Computed values

[PBEsol] trigonal Ca2Ge3Pd6 (P31m, no. 157), neutral vacant Pd site (Va_{Pd}) (10-fold site), 33 atoms/cell: density of states within about 0.4 eV of the Fermi energy = 0.480 states/eV per atom
[r2SCAN+SOC] tetragonal InTi2W (P4/mmm, no. 123), neutral vacant Ti site (Va_{Ti}), 32 atoms/cell: density of states within about 0.4 eV of the Fermi energy = 0.662 states/eV per atom
[optB86b-vdW] TaCr2 (Fd-3m): density of states within about 0.4 eV of the Fermi energy = 1.076 states/eV per atom
[PBEsol] trigonal CInMnMo (P-3m1, no. 164), vanadium substituting for Mn, 1 of 8 replaced: density of states within about 0.4 eV of the Fermi energy = 0.613 states/eV per atom, degree of spin polarisation around E_F = -11.91 %, net spin magnetization integrated over the cell = 14.47 μ_B, largest local spin magnetic moment μ_spin = 2.020 μ_B
[r2SCAN+rVV10] V3Ag2 (I4/mmm), Ti substituting for V (8-fold site), 1 in 15: density of states within about 0.4 eV of the Fermi energy = 0.795 states/eV per atom
[PBEsol] AlC3Nb4 MAX phase, Mg substituting for Al (Mg_{Al}), dopant: Mg, 16.7%: density of states within about 0.4 eV of the Fermi energy = 0.272 states/eV per atom
[optB88-vdW] CaPd2GaGe (P4/nmm), neutral Ga interstitial, 30-atom cell: density of states within about 0.4 eV of the Fermi energy = 0.481 states/eV per atom
[HISS] tetragonal PtSb5Ti10 (I422, no. 97): density of states within about 0.4 eV of the Fermi energy = 0.468 states/eV per atom
[r2SCAN+SOC] Mg5HfAu6 (C2/m): density of states within about 0.4 eV of the Fermi energy = 0.345 states/eV per atom
[PBEsol] cubic Pd7Ru (Fm-3m, no. 225), Mo substituting for Ru (Mo_{Ru}), 1 of 4 replaced (remark: doubtful): density of states within about 0.4 eV of the Fermi energy = 1.505 states/eV per atom, net spin magnetization integrated over the cell = 3.6 μ_B, largest local spin magnetic moment μ_spin = 0.547 μ_B
[r2SCAN] tetragonal Ca2Cu2Sr (P4/mbm, no. 127), Na substituting for Sr (Na_{Sr}), 1 of 6 replaced: density of states within about 0.4 eV of the Fermi energy = 0.654 states/eV per atom
[HISS] Sc3PTe (P-1), neutral Sc vacancy (site 1 of 3), 30-atom cell: density of states within about 0.4 eV of the Fermi energy = 0.504 states/eV per atom
[r2SCAN] tetragonal CrRh2Sn (P4/mmm, no. 123), vanadium substituting for Cr, 1 of 8 replaced: density of states within about 0.4 eV of the Fermi energy = 0.603 states/eV per atom, degree of spin polarisation around E_F = 57.16 %, net spin magnetization integrated over the cell = 28.4 μ_B, largest local spin magnetic moment μ_spin = 3.595 μ_B
[rev-vdW-DF2] L12 Fe3Ge, Bi substituting for Ge (Bi_{Ge}), 1 of 8 replaced: density of states within about 0.4 eV of the Fermi energy = 1.013 states/eV per atom, degree of spin polarisation around E_F = -53.14 %, net spin magnetization integrated over the cell = 49 μ_B, largest local spin magnetic moment μ_spin = 2.098 μ_B
[r2SCAN] monoclinic Co4IrNi (C2, no. 5): density of states within about 0.4 eV of the Fermi energy = 0.911 states/eV per atom, degree of spin polarisation around E_F = -59.76 %, largest local spin magnetic moment μ_spin = 1.933 μ_B
[r2SCAN+SOC] rhombohedral AuMg4PdPt2 (R-3m, no. 166), Cu substituting for Pt (Cu_{Pt}), 1 of 8 replaced: density of states within about 0.4 eV of the Fermi energy = 0.320 states/eV per atom
[PBEsol] trigonal CHfZr (P3m1, no. 156), neutral vacant Zr site (Va_{Zr}), 27 atoms/cell: density of states within about 0.4 eV of the Fermi energy = 0.770 states/eV per atom
[PBEsol] hexagonal GaRhU (P-62m, no. 189), neutral interstitial U (U_{i}), 27 atoms/cell: density of states within about 0.4 eV of the Fermi energy = 1.643 states/eV per atom, degree of spin polarisation around E_F = 26.82 %, net spin magnetization integrated over the cell = 7.775 μ_B, largest local spin magnetic moment μ_spin = 1.400 μ_B
[mBEEF] monoclinic Ni3PtSi4 (P21/m, no. 11): density of states within about 0.4 eV of the Fermi energy = 0.277 states/eV per atom
[r2SCAN] tetragonal Ag15In4Sn (P4/mmm, no. 123): density of states within about 0.4 eV of the Fermi energy = 0.290 states/eV per atom
[PBEsol] cubic Al4Cu4La3 (I-43m, no. 217): density of states within about 0.4 eV of the Fermi energy = 0.482 states/eV per atom
[WC] trigonal C3Ta4V2 (P3m1, no. 156): density of states within about 0.4 eV of the Fermi energy = 0.425 states/eV per atom
[vdW-DF3-opt2] V10Ge7 (P-31m), neutral Ge interstitial, 34-atom cell: density of states within about 0.4 eV of the Fermi energy = 0.845 states/eV per atom
[r2SCAN] tetragonal CuRh (I41/amd, no. 141): density of states within about 0.4 eV of the Fermi energy = 1.122 states/eV per atom
[HSE06] Y2Au3AgGa4 (P-4m2), neutral Au-on-Y antisite, 30-atom cell: density of states within about 0.4 eV of the Fermi energy = 0.356 states/eV per atom
[r2SCAN+rVV10+SOC] monoclinic Au3Pd8 (C2/m, no. 12), Pt substituting for Au (Pt_{Au}) (next to 12 Pd), 1 of 9 replaced: density of states within about 0.4 eV of the Fermi energy = 1.354 states/eV per atom
[LDA] Ti3MoSi4 (Cmc21): density of states within about 0.4 eV of the Fermi energy = 0.606 states/eV per atom
[HSE06] RuPt (C2/m), Zn substituting for Pt, 1 in 18: density of states within about 0.4 eV of the Fermi energy = 0.706 states/eV per atom
[r2SCAN+D3(BJ)-ATM+SOC] Sc8Te (P-62m), neutral Sc vacancy (11-fold site), 27-atom cell: density of states within about 0.4 eV of the Fermi energy = 1.127 states/eV per atom
[r2SCAN] Ti3FePd12 (P-6m2) (remark: doubtful: the average over energy may be far from the value at the Fermi level itself, and can even change the other way): density of states within about 0.4 eV of the Fermi energy = 0.442 states/eV per atom, degree of spin polarisation around E_F = -15.82 %
[PBEsol] tetragonal FeNi7 (P4/mmm, no. 123), neutral vacant Ni site (Va_{Ni}) (site 1 of 3), 32 atoms/cell: density of states within about 0.4 eV of the Fermi energy = 1.244 states/eV per atom, degree of spin polarisation around E_F = -55.95 %, net spin magnetization integrated over the cell = 27.57 μ_B, largest local spin magnetic moment μ_spin = 2.857 μ_B
[OFR2] tetragonal AlW4 (I4/m, no. 87): density of states within about 0.4 eV of the Fermi energy = 0.480 states/eV per atom